Calculated properties

At the DFT-PBEsol level, tetragonal Sr2Pt3NiAl4 in P-4m2, no. 115 shows a DOS near EF (about ±0.4 eV) of 0.536 states/eV per atom.